parallel-plate capacitor of wurtzite-type AlN(0001) with both Pt(111) plates grounded, 8 cation planes thick, fcc Pt strained to fit the film, abrupt single-domain model, with 1 N added for each outermost cation at its top interface, polarized away from the top interface, at the interface that the polarization points toward by r²SCAN+rVV10 (remark: not checked against measurements; an electrode reconstructed) → areal density of Al(film)–Pt(electrode) contacts 28.0 per nm², shortest Al(film)–Pt(electrode) distance 2.48 Å, ⟨d⟩ of Al(film)–Pt(electrode) contacts 2.75 Å